Simulation summary

Calculations on ZnAlSbTe [R3m] with r²SCAN+rVV10 yield a phonon thermal conductivity κph in the direction where it is highest, from the Boltzmann equation with r2SCAN at 300 K of 16.90 W m⁻¹ K⁻¹ and an isotope effect P = κ_pure/κ_nat − 1 on the lattice thermal conductivity at 300 K in vdW-corrected r2SCAN of 3.5 %.
With r2SCAN, we obtain for CaZn2O3 [Cmc2_1] a phonon thermal conductivity κph in the direction where it is highest, from the Boltzmann equation with r2SCAN at 300 K of 10.70 W m⁻¹ K⁻¹.
Calculations on clinopyroxene calcium magnesium disilicate with r2SCAN yield a phonon thermal conductivity κph in the direction where it is highest, from the Boltzmann equation with r2SCAN at 300 K of 10.58 W m⁻¹ K⁻¹.
With r²SCAN+rVV10, we obtain for ordered Hg0.2Cd0.8Te [I-4] (temperature: 300) a phonon thermal conductivity κph in the direction where it is highest, from the Boltzmann equation with r2SCAN at 300 K of 1.46 W m⁻¹ K⁻¹, an average lattice thermal conductivity κL at 300 K without isotope scattering (Boltzmann transport equation, r2SCAN) of 1.40 W m⁻¹ K⁻¹, a τ_4ph⁻¹/τ_tot⁻¹ for heat-carrying modes (r2SCAN-BTE, T = 300 K) of 31.6 %, a cutoff MFP giving half of the total lattice thermal conductivity at 300 K by the BTE with the r2SCAN meta-GGA of 89.1 nm, a κ_lat along the a axis at 300 K from the phonon Boltzmann equation in r2SCAN of 1.46 W m⁻¹ K⁻¹ and a phonon thermal conductivity along b at 300 K from r²SCAN Boltzmann transport calculations of 1.46 W m⁻¹ K⁻¹.